Calculated properties

Task: estimate the DFT-r2SCAN result for a vacant La site (VLa) in A-type La2O3 (charge state -3).
Answer: ⟨q_Bader⟩ over 3 O atoms at 2.5 Å from the defect centre -1.33 e, ⟨q_Bader⟩ over 2 O atoms at 3.0 Å from the defect centre -1.42 e, QTAIM charge of a single O atom 3.1 Å away from the defect centre -1.42 e, QTAIM charge of a single O atom 3.3 Å away from the defect centre -1.37 e, QTAIM charge of a single O atom 3.6 Å away from the defect centre -1.37 e and ⟨q_Bader⟩ over 3 La atoms at 3.7 Å from the defect centre 2.09 e

Task: estimate the DFT-r2SCAN result for Nb replacing Ga (NbGa) in β-Ga2O3 [C2/m, No. 12] (+2 charge state, on the gallium site with 6 oxygen neighbors between 1.94 and 2.07 Å).
Answer: ⟨q_Bader⟩ over 2 O atoms at 1.9 Å from the defect centre -1.22 e, ⟨q_Bader⟩ over 2 O atoms at 2.0 Å from the defect centre -1.27 e, ⟨q_Bader⟩ over 2 O atoms at 2.1 Å from the defect centre -1.31 e, QTAIM charge of a single Ga atom 3.1 Å away from the defect centre 2.00 e, ⟨q_Bader⟩ over 3 Ga atoms at 3.2 Å from the defect centre 2.00 e and QTAIM charge of a single O atom 3.3 Å away from the defect centre -1.29 e

Q: What does r2SCAN on r2SCAN+rVV10 geometries give for an O atom (bonded to Mo, and to Ir of the surface) of intact adsorbed MoO2Cl2 on (111) surface of iridium with 25% of its fcc hollows occupied by oxygen in a 2×2 superstructure (surface coverage 0.98 nm⁻²) (remark: a bond of the surface opens)?
A: The ground-state q_Bader(O) is -0.88 e, the final-state Bader charge of O, including the core-hole charge is -0.65 e and the gain in QTAIM electron population of the adsorbate due to the core hole (exaggerates the charge transfer) is 0.80.

Task: estimate the r2SCAN on r2SCAN+rVV10 geometries result for an O atom (in CH3O3S; bonded to S, and to Si of the surface) of the adsorbed product of the step OH* + MeSO3H → O3SMe* + H2O on silanol-terminated SiO2 (α-cristobalite, (101) face) with 4.9 single ≡Si–OH sites per nm² (surface coverage 0.61 nm⁻²) (remark: the product may have lower forms).
Answer: ground-state q_Bader(O) -1.47 e, final-state Bader charge of O, including the core-hole charge -0.84 e and gain in QTAIM electron population of the adsorbate due to the core hole (exaggerates the charge transfer) 0.14

Task: estimate the r2SCAN on r2SCAN+rVV10 geometries result for an O atom (bonded to C and Hf, and to Hf of the surface; accepting an H bond from O; one of 3 alike) of intact adsorbed Hf(OMe)4 on a-HfO2 with OH coverage of 6.7 nm⁻² (surface coverage 0.84 nm⁻²) (remark: one small patch, and a learned potential made the glass).
Answer: ground-state q_Bader(O) -1.24 e, final-state Bader charge of O, including the core-hole charge -0.74 e, gain in QTAIM electron population of the adsorbate due to the core hole (exaggerates the charge transfer) 0.24 and difference between the highest and lowest initial-state O 1s shifts of like atoms 0.18 eV

Task: estimate the DFT-r2SCAN result for the Si–Ge complex (SiAl–GeAl) in sapphire (Al2O3) (charge 0, atom: O with 1 Si at 1.82 Å, 2 Al at 1.84 to 1.89 Å and 1 Ge at 2.37 Å, 1.8 Å from the defect).
Answer: O Bader charge q (ground state) -1.63 e and O Bader charge variation ΔQ with respect to the perfect lattice 0.05 e

Task: estimate the r2SCAN on r2SCAN+rVV10 geometries result for an O atom (in HMgO; bonded to H and Mg) of the adsorbed product of the step O-Mg(C5H5)* + H2O → O-Mg(OH)* + CpH (earlier: MgCp2 binds at O-H and loses Cp as CpH) on hydroxylated MgO(111), with 13.1 bridging OH per nm² (coverage 1.09 per nm²) (remark: the product may have lower forms).
Answer: ground-state q_Bader(O) -1.47 e, final-state Bader charge of O, including the core-hole charge -0.97 e and gain in QTAIM electron population of the adsorbate due to the core hole (exaggerates the charge transfer) 0.10

Q: What does DFT-r2SCAN give for an O atom (bonded to 3 Hf at 2.03 to 2.23 Å; 2.6 Å from the defect's centre; 4.5 Å into the amorphous HfO2 from the electrode's outer plane) at an O vacancy (4.2 Å into the amorphous HfO2 from the electrode's outer plane) in a stack of amorphous HfO2 capacitor with TiN(001) electrodes and 5.2 excess O atoms per nm² (remark: one small model of the interface; the stack has a lower, rebuilt form; includes a wider rearrangement of the stack; atoms move off their sites; the defect has rebonded away from its first site)?
A: The q_Bader(O) in the ground state is -1.34 e and the screening charge (electrons gained) on the core-hole atom in bands within roughly 1 eV of EF is 0.00.

Q: What does DFT-r2SCAN give for the Sb–Al complex (SbSn–AlSn) in rutile SnO2 [P42/mnm, No. 136] (charge 0, atom: O with 1 Sb at 1.99 Å, 1 Al at 2.02 Å and 1 Sn at 2.09 Å, 2.0 Å from the defect)?
A: The O Bader charge q (ground state) is -1.34 e and the O Bader charge variation ΔQ with respect to the perfect lattice is -0.05 e.

Task: estimate the DFT-r2SCAN result for a zirconium–oxygen divacancy (VZr–VO) in zircon (ZrSiO4) (charge state -2).
Answer: QTAIM charge of a single O atom 2.3 Å away from the defect centre -1.43 e, ⟨q_Bader⟩ over 2 O atoms at 2.5 Å from the defect centre -1.45 e, ⟨q_Bader⟩ over 2 O atoms at 2.6 Å from the defect centre -1.46 e, QTAIM charge of a single Zr atom 2.9 Å away from the defect centre 2.73 e, QTAIM charge of a single Si atom 3.0 Å away from the defect centre 3.20 e and QTAIM charge of a single O atom 3.2 Å away from the defect centre -1.43 e

Q: What does DFT-r2SCAN give for the vacancy–S complex (VO–SO) in wurtzite ZnO (charge 0, atom: O with 4 Zn at 1.96 to 1.97 Å, 3.3 Å from the defect)?
A: The O Bader charge q (ground state) is -1.27 e and the O Bader charge variation ΔQ with respect to the perfect lattice is 0.00 e.

Q: What does r2SCAN on r2SCAN+rVV10 geometries give for an O atom (bonded to N and Si of the surface) of adsorbed atomic O on amorphous Si3N4 slab terminated by NH2 (4.3 nm⁻²) and NH (4.3 nm⁻²) (surface coverage 0.86 nm⁻²) (remark: one small patch, and a learned potential made the glass; the surface is metastable, as it has a lower form; a bond of the surface opens)?
A: The ground-state q_Bader(O) is -1.04 e.

Q: What does DFT-r2SCAN give for N at an interstitial site (N_i) in baddeleyite (ZrO2) (charge state +3)?
A: The QTAIM charge of a single O atom 2.9 Å away from the defect centre is -1.35 e, the ⟨q_Bader⟩ over 2 Zr atoms at 3.0 Å from the defect centre is 2.64 e, the ⟨q_Bader⟩ over 2 O atoms at 3.1 Å from the defect centre is -1.33 e, the QTAIM charge of a single O atom 3.2 Å away from the defect centre is -1.35 e, the QTAIM charge of a single Zr atom 3.3 Å away from the defect centre is 2.66 e and the QTAIM charge of a single O atom 3.3 Å away from the defect centre is -1.35 e.

Q: What does r2SCAN on r2SCAN+rVV10 geometries give for a surface O atom (bonded to H and Ge, and to Mo of the adsorbate; level with the adsorbate-free surface's top heavy atom) beside the adsorbed product of the step O-H* + MoO2Cl2 → O-MoO2Cl* + HCl on Ge(100)-(2×1) with every dimer capped by one OH and one H, the OH groups aligned on one side of the row (surface coverage 0.78 nm⁻²) (remark: the product may have lower forms)?
A: The ground-state q_Bader(O) is -1.25 e and the final-state Bader charge of O, including the core-hole charge is -0.88 e.

Task: estimate the r2SCAN on r2SCAN+rVV10 geometries result for an O atom (bonded to N, and to Ru of the surface) of intact adsorbed N2O on bare Ru(0001) (coverage 0.99 per nm²) (remark: at best metastable, as a reacted form is lower).
Answer: ground-state q_Bader(O) -0.60 e, final-state Bader charge of O, including the core-hole charge -0.45 e and gain in QTAIM electron population of the adsorbate due to the core hole (exaggerates the charge transfer) 0.80

Q: What does DFT-r2SCAN give for an excess oxygen atom in a-Ta4N5 (in one cell, at the highest saddle of the easiest endless path, with nearby atoms Ta 1.99, Ta 2.04, Ta 2.18, Ta 2.34 Å away) (remark: a learned potential made the glass)?
A: The Bader charge on O is -1.26 e, the approximate partial molar volume of oxygen (per atom) is 17.9 Å3 and the maximum host-atom displacement (N atom) is 1.59 angstrom.

Task: estimate the DFT-r2SCAN result for interstitial O in 4H-SiC [P63mc] (4H polytype, charge -2, atom: O with 4 Si at 1.77 to 1.79 Å and 2 C at 2.31 Å, part of the defect).
Answer: O Bader charge q (ground state) -1.74 e

Task: estimate the DFT-r2SCAN result for the O–Sn complex (O_i–Sn_In) in InGaZnO4 [P2/m, No. 10] (Ga and Zn ordered in rows, charge +1, on the In site with 6 O at 2.15 to 2.21 Å and the O site with 1 Ga at 1.94 Å and 3 In at 2.21 to 2.23 Å, atom: O with 1 O at 1.45 Å, 1 Sn at 2.06 Å and 1 In at 2.14 Å, bonded to the defect's own O).
Answer: O Bader charge q (ground state) -0.71 e and O Bader charge variation ΔQ with respect to the perfect lattice 0.59 e

Q: What does DFT-r2SCAN give for a vacant O site (VO) in quartz-type GeO2 (charge state +2)?
A: The QTAIM charge of a single O atom 4.4 Å away from the defect centre is -1.27 e, the QTAIM charge of a single O atom 4.7 Å away from the defect centre is -1.28 e, the QTAIM charge of a single Ge atom 4.8 Å away from the defect centre is 2.50 e, the QTAIM charge of a single O atom 5.2 Å away from the defect centre is -1.28 e, the QTAIM charge of a single Ge atom 5.8 Å away from the defect centre is 2.50 e and the QTAIM charge of a single Ge atom 6.0 Å away from the defect centre is 2.50 e.

Q: What does DFT-r2SCAN give for the O–B complex (ON–BSi) in Si2N2O [Cmc21, No. 36] (charge 0, atom: O with 2 Si at 1.64 to 1.65 Å, part of the defect)?
A: The O Bader charge q (ground state) is -1.62 e and the O Bader charge variation ΔQ with respect to the perfect lattice is 0.02 e.

Q: What does DFT-r2SCAN give for Te replacing O (TeO) in bixbyite In2O3 [Ia-3, No. 206] (charge 0, atom: O with 4 In at 2.07 to 2.25 Å, 4.4 Å from the defect)?
A: The O Bader charge q (ground state) is -1.27 e and the O Bader charge variation ΔQ with respect to the perfect lattice is 0.02 e.

Task: estimate the r2SCAN on r2SCAN+rVV10 geometries result for a surface O atom (bonded to 3 Mo, and to Si of the adsorbate; 0.3 Å above the adsorbate-free surface's top heavy atom; one of 2 alike) beside reacted SiH2I2 (split into SiH2 (on O) and 2 × I (on Mo)) on Mo(110)-(2×1) with 0.5 ML of O in threefold hollow sites (surface coverage 0.89 nm⁻²) (remark: other products may be lower).
Answer: ground-state q_Bader(O) -1.44 e and final-state Bader charge of O, including the core-hole charge -0.92 e

Q: What does DFT-r2SCAN give for the N–F complex (NO–FO) in ordered Hf0.5Zr0.5O2 [Pc, No. 7] (polar orthorhombic, (001) cation planes alternating between Hf and Zr, in the 0 charge state, at one O site with 2 Zr–O bonds of 2.04–2.16 Å and 1 Hf–O of 2.13 Å and another with 2 Hf–O of 2.12–2.24 Å and 2 Zr–O of 2.15–2.26 Å)?
A: The QTAIM charge of a single O atom 4.7 Å away from the defect centre is -1.32 e, the QTAIM charge of a single O atom 4.8 Å away from the defect centre is -1.33 e, the QTAIM charge of a single O atom 5.3 Å away from the defect centre is -1.32 e and the QTAIM charge of a single O atom 5.4 Å away from the defect centre is -1.34 e.

Q: What does DFT-r2SCAN give for an extra O atom in amorphous W2N (in one cell, at the highest saddle of the easiest endless path, with nearby atoms W 1.96, W 2.03, W 2.05 Å away) (remark: a learned potential made the glass)?
A: The Bader charge on O is -1.14 e, the approximate partial molar volume of oxygen (per atom) is 4.7 Å3 and the maximum host-atom displacement (W atom) is 0.52 angstrom.